Calculations on CuGa3P2S2 (P-4m2) with r2SCAN+rVV10 yield a magnetic moment of 0.0 Bohr magnetons per atom.